eta-Ti₄Ni₂O, Mo replacing Ti (16-fold site), site fraction 1/16 | GGA-PBEsol (remark: doubtful) | total spin magnetic moment of the cell 1.726 Bohr magnetons
AgInSe₂O₈ (C2/m), N replacing O (site 2 of 3), site fraction 1/32 | r²SCAN | total spin magnetic moment of the cell 1 Bohr magnetons | highest spin magnetic moment among all atomic sites 0.356 Bohr magnetons
Sc₂SiO₅ (I4₁/amd), neutral Si vacancy, supercell of 32 atoms | r²SCAN | total spin magnetic moment of the cell 4 Bohr magnetons | highest spin magnetic moment among all atomic sites 0.735 Bohr magnetons
Zn₄Se₃Te (Amm2), neutral Zn vacancy (next to 3 Se and 1 Te), supercell of 32 atoms | vdW-DF (remark: doubtful: the moment doesn't fit the electron count, so bands are partly filled on this k-mesh) | total spin magnetic moment of the cell 0.867 Bohr magnetons | highest spin magnetic moment among all atomic sites 0.299 Bohr magnetons
In₂Ga₄As₃Sb₃ (P31m), Pb replacing In, site fraction 1/6 | HSE (remark: doubtful) | total spin magnetic moment of the cell 0.500 Bohr magnetons | highest spin magnetic moment among all atomic sites 0.057 Bohr magnetons
Ga₃AlSb₄ (P4̄m2), neutral F in an interstitial position, supercell of 32 atoms | r2SCAN+D4 | total spin magnetic moment of the cell 1 Bohr magnetons | highest spin magnetic moment among all atomic sites 0.322 Bohr magnetons
chalcopyrite AgInS2 (I-42d), Ir substituting for Ag, 1 in 8 | PBEsol+SOC (remark: doubtful: the moment doesn't fit the electron count, so bands are partly filled on this k-mesh) | total spin magnetic moment of the cell 1.012 Bohr magnetons | highest spin magnetic moment among all atomic sites 0.511 Bohr magnetons | largest orbital moment magnitude on any atom 0.198 Bohr magnetons
ZnN₆ (C2), F replacing N (site 4 of 8), F doping level: 2.78% | GGA-PBEsol | total spin magnetic moment of the cell 2 Bohr magnetons | highest spin magnetic moment among all atomic sites 0.593 Bohr magnetons